{"formula": "TlHgAsS3", "sg": "Cmce", "case": "substitutional Au impurity at the Hg site, 1-in-4 replacement", "xc": "r2SCAN", "remark": "doubtful", "net spin magnetisation per cell [μ_B]": 0.111, "largest single-site spin moment (m_max) [μ_B]": 0.030}
{"formula": "SbAlTe3", "sg": "P-1", "case": "(001) slab, 21.5 Å thick layer", "xc": "PBEsol", "E_vac − EF [eV]": 4.13}
{"formula": "Ti4N", "sg": "Pm-3m", "case": "neutral N vacancy, 35-atom cell", "xc": "PBEsol", "D(E) averaged from about 0.4 eV below to about 0.4 eV above EF [states/eV per atom]": 1.032}
{"formula": "ilmenite-type ZnTiO3", "sg": "R-3", "case": "substitutional Rh impurity at the Ti site, 1-in-8 replacement", "xc": "r2SCAN", "net spin magnetisation per cell [μ_B]": 1, "largest single-site spin moment (m_max) [μ_B]": 0.631}
{"formula": "C8N4H24BrCl", "sg": "P2_1", "xc": "PBEsol", "B0 [GPa]": 10}
{"formula": "Cu3AgHg2Sn2Te8", "sg": "C2", "xc": "PBEsol", "E_f [eV atom⁻¹]": -0.12}
{"formula": "cooperite (PtS)", "case": "substitutional Y impurity at the Pt site, 1-in-16 replacement", "xc": "HSE06", "theoretical largest gap near EF [eV]": 1.477, "theoretical HOMO-LUMO energy gap ΔEHL [eV]": 0.000, "lab value": "undoped PtS (tetragonal, B17, P42/mmc): optical gap = 0.8 eV (polycrystal)"}
{"formula": "Fe8Co5Ni3", "sg": "P4mm", "xc": "PBEsol", "D(E) averaged from about 0.4 eV below to about 0.4 eV above EF [states/eV per atom]": 1.070, "spin polarization near the Fermi level [%]": -70.56, "largest single-site spin moment (m_max) [μ_B]": 2.764}
{"formula": "Hg3Te2Cl2", "sg": "I213", "case": "As substituting for Te, 1 in 8", "xc": "r2SCAN", "substitution energy E_sub [eV]": 1.33}
{"formula": "orthorhombic perovskite SrZrO3", "sg": "Pnma", "xc": "SOGGA", "theoretical largest gap near EF [eV]": 3.677, "theoretical HOMO-LUMO energy gap ΔEHL [eV]": 3.677}
{"formula": "NaAgPbSe2", "sg": "P2/c", "xc": "BEEF-vdW", "volume [Å³ per atom]": 29.1}
{"formula": "D03 Fe3Ga", "sg": "Fm-3m", "case": "substitutional Ru impurity at the Fe site (next to 8 Fe), 1-in-24 replacement", "xc": "LDA (VWN)", "D(E) averaged from about 0.4 eV below to about 0.4 eV above EF [states/eV per atom]": 1.118, "spin polarization near the Fermi level [%]": -14.13, "net spin magnetisation per cell [μ_B]": 44.3, "largest single-site spin moment (m_max) [μ_B]": 2.372}
{"formula": "Zn4Al3", "sg": "P6_3/m", "case": "(0001) slab, 6.9 Å thick layer", "xc": "HSEsol", "remark": "doubtful: it includes the strain energy of another functional's geometry", "surface energy γ [J m-2]": 0.65}
{"formula": "Y5InAl4", "sg": "P4/mmm", "case": "(110) slab, 5.1 Å thick layer", "xc": "LDA", "D(E) averaged from about 0.2 eV below to about 0.2 eV above EF [states/eV per atom]": 0.780}
{"formula": "Sr2CaCu2", "sg": "P4/mbm", "xc": "HSE06", "D(E) averaged from about 0.4 eV below to about 0.4 eV above EF [states/eV per atom]": 0.533}
{"formula": "In7P6As", "sg": "R3m", "case": "substitutional Cd impurity at the In site (site 2 of 7), 1-in-21 replacement", "xc": "r2SCAN", "unit-cell parameter a [angstrom]": 4.191, "unit-cell edge length c [angstrom]": 72.07, "avg. dopant–NN distance (4 neighbors) [angstrom]": 2.565, "change in cell volume per atom [%]": -0.108}